Simulation summary

the gas-phase reaction GeCl3(hfac) → GeCl3 + hfac (hfac: hexafluoroacetylacetonato) was studied in PBE0-D3(BJ), where its shortest Ge-O distance to the leaving group in the reactant geometry equals 1.794 Å, its largest Ge-O separation between the centre and the leaving ligand in the reactant equals 2.699 Å, its Wiberg-Mayer bond order to the leaving group (total) equals 0.72, its relaxed force constant of the bond that breaks equals 211 N/m, its Q_Bader(L), L = leaving ligand, reactant geometry equals -0.68 e and its electronic dissociation energy with fragments kept at their geometries in the reactant equals 334 kJ/mol.

Within PBE0-D3(BJ), the gas-phase reaction GeCl3(O2CH) → GeCl3 + O2CH is found to have a shortest Ge-O distance to the leaving group in the reactant geometry of 1.795 Å, a largest Ge-O separation between the centre and the leaving ligand in the reactant of 2.874 Å, a Wiberg-Mayer bond order to the leaving group (total) of 0.71, a relaxed force constant of the bond that breaks of 309 N/m, a Q_Bader(L), L = leaving ligand, reactant geometry of -0.63 e and an electronic dissociation energy with fragments kept at their geometries in the reactant of 378 kJ/mol.